formula & case & method & remark & substitution energy (Mo taken from solid Mo, Ti returned to solid Ti) [eV] & segregation energy (from the like site 4.5 Å deep, negative if this site is favored) [eV] \\
\hline
Mo_Ti in C49-TiSi2(021) (Si termination, site depth 1.3 Å) & lattice constants in the order a < c < b & rev-vdW-DF2 & this method missed its lab check on pure metals; the real surface would probably be partly covered by its own adatoms & 0.84 & -0.21 \\